Computed values

Task: estimate the r2SCAN+rVV10 result for C3H10BF4N (space group P21/m).
Answer: DOS effective mass m_d* of the conduction band 1.1 mₑ, conduction band effective density of states N_c at room temperature 2.8e+19 per cm³, spacing of the two lowest CBs 0.88 eV, effective mass of holes 22 mₑ, hole density-of-states effective mass 13 mₑ and N_V (300 K) 1.2e+21 per cm³